Simulation summary

Task: estimate the HSE06+D3 result for HfSnS₄ in C2/m ((100) biaxial strain, ε = -1.5%).
Answer: theoretical Eg 1.11 eV

Task: estimate the mBEEF result for Al₄SbSe₃ in I4/mmm.
Answer: theoretical Eg 0.00 eV

Task: estimate the r²SCAN result for CrMoO₆ in P4/mmm (at a pressure of 7.5 GPa).
Answer: average volume per atom 12.3 A^3/atom

Task: estimate the r²SCAN result for Sn5STe4 in R3m (+1% biaxial strain in the (11-20) plane).
Answer: strain-induced change in total energy 1.129 meV atom⁻¹ and average in-plane normal stress (+ tensile, − compressive) 0.576 GPa

Task: estimate the rSCAN result for MgBe₃Se₄ in P-43m ((001) plane strained biaxially by +3%, remaining dimensions unchanged).
Answer: theoretical Eg 3.14 eV

Q: What does r²SCAN give for RuCo₄Al₅ in Cmmm ((001) biaxial strain, ε = -1.6%)?
A: The longest Ru bond length in the first coordination shell is 2.502 Å and the relative change in the (001) interplanar spacing is 1.153 %.

Task: estimate the PET-OMat-S (machine-learned potential) result for Zr3WSe8 in R-3m (remark: doubtful: it includes the strain energy of another functional's geometry).
Answer: formation energy per atom -1.03 eV per atom

Q: What does PBEsol+D3(BJ) give for CeGa in R-3m?
A: The mean density of states in a window of roughly ±0.2 eV centred on EF is 1.196 states/eV per atom, the Fermi velocity averaged over the Fermi surface is 3.937 10⁵ m/s and the total energy with respect to the Cmcm structure is 60.35 meV atom⁻¹.